Compound  Symmetry  System  Method  Remark  Formation energy [eV]
HfZrSn2S8  P2/m  neutral Sn vacancy (site 2 of 2), 24-atom cell, from the pure elements  r2SCAN+D3(BJ)  -  4.83
thiospinel nickel cobalt sulfide  -  neutral V_Ni, 28-atom supercell, referenced to the pure elements  DFT-LDA  doubtful: it includes the strain energy of another functional's geometry  1.87
YCu4P2  P42/mnm  neutral Cu-on-Y antisite, 28-atom cell, from the pure elements  GGA-PBEsol  -  4.27
Cu1 In3 Ni1  P3m1  neutral Cu_Ni, 30-atom supercell, referenced to the pure elements  MACE-MPA-0 (machine-learned potential)  -  0.60
Co1 Fe6  R3̄m  neutral V_Fe (next to 3 Co and 5 Fe), 28-atom supercell, Co-rich conditions  GGA-PBEsol  -  2.42
ordered In₀.₅Ga₀.₅P₀.₅As₀.₅  Pm  neutral V_Ga (site 3 of 3), 24-atom supercell, referenced to the pure elements  SCAN  doubtful: it includes the strain energy of another functional's geometry  4.03
Ba1 La2 Zn3  P4/mmm  neutral V_Zn (13-fold site), 24-atom supercell, referenced to the pure elements  PET-MAD-S 1.6 (machine-learned potential)  -  0.91
ScSeCl  -  neutral Se vacancy in a sheet, 36-atom cell, from the pure elements  GGA-PBEsol  -  3.73
Y8GaAl2  P-1  neutral Al interstitial, 33-atom cell, from the pure elements  r²SCAN  -  -0.07
Mg3 Pb5 S7 Se1  Cm  neutral V_S (site 5 of 7), 48-atom supercell, referenced to the pure elements  GGA-PBEsol  -  3.55
Ge6 Mg1 Rh4  I4̄2m  neutral V_Ge (site 2 of 2), 33-atom supercell, referenced to the pure elements  PET-OMat-S (machine-learned potential)  -  1.81
TiAu2Sn  P4/mmm  neutral Au vacancy, 32-atom cell, from the pure elements  r2SCAN+D3(BJ)+SOC  -  0.88